Simulation summary

Within r²SCAN, HgMnPoO6 (P312) is found to have an electron effective mass for density of states calculations of 0.34 m_0, an effective density of states in the conduction band at 300 K of 4.9e+18 cm^-3, a splitting between the lowest CB and the next like-spin CB of 1.17 eV, an effective mass of a hole (m*_h) of 1.6 m_0, a hole DOS effective mass of 2.5 m_0 and a 300 K effective density of valence-band states N_V of 9.8e+19 cm^-3.